Q: What does DD-r2SCAN give for the (F<sub>i</sub>–F<sub>i</sub>) defect complex in 4H-carborundum (lowest formation energy configuration for each q) (remark: the pair may not be bound; not checked against measurements)?
A: The transition level above valence band (0/-2) is 2.12 eV, the pressure coefficient of the transition level's height above the valence band (0/-2) is 3 meV/GPa and the pressure coefficient of the transition level's depth below the conduction band (0/-2) is 0 meV/GPa.

Task: estimate the rev-vdW-DF2 result for O on S's site in free-standing monolayer 1T-SnS2 (remark: such values missed their lab check).
Answer: transition level above valence band (+2/0) -0.48 eV, transition level below conduction band (+2/0) 1.96 eV and transition level relative to the vacuum level (+2/0) -7.42 eV

Q: What does DFT (r2SCAN) give for O at an interstitial site in amorphous In-Ga oxide (In:Ga = 1:1 at. ratio) (at a site where it rests at charge 0 as a peroxide ion, with O bonded to In at 2.17 Å, In at 2.19 Å, and O bonded to Ga at 1.96 Å, Ga at 2.20 Å, In at 2.29 Å) (remark: a learned potential made the glass; not checked against measurements, and a related check on crystals missed; one site in one model)?
A: The transition level above valence band (0/-2) is 0.93 eV.

Q: What does G0W0@r2SCAN + r2SCAN+rVV10 relaxation energies give for Sc on Mo's site in 2H-MoS2 (P63/mmc) (remark: less sure for a partly filled d or f shell; a doubtful quasiparticle; not converged with the cell's size; not checked against measurements)?
A: The transition level above valence band (0/-1) is 0.18 eV.